Simulation summary

Zn5STe4 (I-4) was studied in PBEsol (remark: without LO-TO splitting), where its maximum zone-center phonon frequency (no LO-TO splitting) equals 286 cm^-1. Within MACE-MPA-0 (machine-learned potential), Rb3CdH5 (I4/mcm) (remark: without LO-TO splitting) is found to have a maximum zone-center phonon frequency (no LO-TO splitting) of 1424 cm^-1. CsNa2I3 (P-3m1) was studied in PBEsol0 (remark: without LO-TO splitting), where its maximum zone-center phonon frequency (no LO-TO splitting) equals 158 cm^-1. Within HSE06+D3, SiF4 (I-43m) (2 GPa) (remark: without LO-TO splitting) is found to have a maximum zone-center phonon frequency (no LO-TO splitting) of 987 cm^-1. CsScSe2 (C2/c) was studied in PET-OMAD-S (machine-learned potential) (remark: without LO-TO splitting), where its maximum zone-center phonon frequency (no LO-TO splitting) equals 366 cm^-1. Within PBEsol, CrGe2 (I4/mmm) (on the lattice of CrSi2) (remark: without LO-TO splitting) is found to have a maximum zone-center phonon frequency (no LO-TO splitting) of 357 cm^-1. Within r²SCAN, Zr2SiGeO8 (I-4m2) (remark: without LO-TO splitting) is found to have a maximum zone-center phonon frequency (no LO-TO splitting) of 974 cm^-1. Within r²SCAN, BaPdGe3 (I4mm) (-3% uniaxial deformation along [110], cell otherwise fixed) (remark: without LO-TO splitting) is found to have a maximum zone-center phonon frequency (no LO-TO splitting) of 213 cm^-1. MnFeB2 (Amm2) ((001) plane strained biaxially by +1.5%) was studied in r²SCAN (remark: without LO-TO splitting), where its maximum zone-center phonon frequency (no LO-TO splitting) equals 760 cm^-1. InAl6N7 (R3m) was studied in PBEsol (remark: without LO-TO splitting), where its maximum zone-center phonon frequency (no LO-TO splitting) equals 857 cm^-1. Within vdW-DF-C09, ScSeCl (F-43m) (remark: without LO-TO splitting) is found to have a maximum zone-center phonon frequency (no LO-TO splitting) of 196 cm^-1. SrFe2S4 (I4/m) (cell parameters taken from BaFe2S4) was studied in PBEsol (remark: without LO-TO splitting), where its maximum zone-center phonon frequency (no LO-TO splitting) equals 431 cm^-1. Within optPBE-vdW, VAu3 (I4/mmm) (remark: not the ground state; without LO-TO splitting) is found to have a maximum zone-center phonon frequency (no LO-TO splitting) of 170 cm^-1. L12 Ni3Pd (Pm-3m) was studied in HSE06 (remark: without LO-TO splitting), where its maximum zone-center phonon frequency (no LO-TO splitting) equals 239 cm^-1. Cu4SnSiS6 (Cm) ((001) plane strained biaxially by -2.4%) was studied in HSE06 (remark: without LO-TO splitting), where its maximum zone-center phonon frequency (no LO-TO splitting) equals 564 cm^-1. Within LDA, TaBrCl (P3m1) (remark: doubtful: the cells may be in different spin or electronic states, so their differences needn't come from the stated change; without LO-TO splitting) is found to have a maximum zone-center phonon frequency (no LO-TO splitting) of 288 cm^-1.